compound	case	functional	remark	Na 1s core-level binding energy shift relative to substitutional Na on the Cd site in charge state -1 [eV]
cadmium telluride	hydrogen-sodium pair (H_i–Na_Cd), charge 0, atom: Na with 6 Te at 2.98 to 3.62 Å and 3 Cd at 3.28 Å, part of the defect	PBEsol ΔSCF on r²SCAN geometries	such values missed their lab check, which had only other elements	0.97